DFT-r2SCAN run on ErNi3Al9(10-14) surface (R32, rhombohedral), non-spin-polarized finished: work function φ = 4.04 eV
r2SCAN+rVV10 run on B20 cobalt monosilicide(110) surface, non-spin-polarized finished: work function φ = 5.11 eV; vs lab value: CoSi (P213): work function = 4.87 eV (polycrystal)